Computed values

InGaZnO<sub>4</sub> (space group P2/m, No. 10), substitutional Ir on the Ga site (Ir<sub>Ga</sub>), Ga and Zn ordered in rows, charge +1, spin 1/2, about Cs symmetry, nucleus: In with 6 O at 2.16 to 2.23 Å, 5.0 Å from the atom with the most spin, mean of 2 alike by HSE06 (remark: the isotropic part lacks core polarization) -> principal ¹¹⁵In hyperfine coupling constant of smallest magnitude 3.06 MHz, A(¹¹⁵In) principal value (second largest in magnitude) 3.07 MHz, largest-magnitude principal component of the indium-115 hyperfine interaction 3.65 MHz